Calculated properties

Q: What does RPBE//rev-vdW-DF2 give for the reaction cyclo[CH2CH2CHCHCH]* → CpH* + H* on Si/Ti-terminated C54-TiSi2(131) (axes a < b < c) (remark: not checked against measurements)?
A: The energy of reaction with all species adsorbed separately is 0.25 eV.

Task: estimate the optB88-vdW//rev-vdW-DF2 result for the reaction Ru(PhEt)* + O* → Ru(cyclo[C(CH2CH2)CHCHCHCHCH])* + OH* on Ru(10-15) (PhEt: ethylbenzene) (remark: this method puts whole depositions too far uphill).
Answer: energy of reaction with all species adsorbed separately 0.02 eV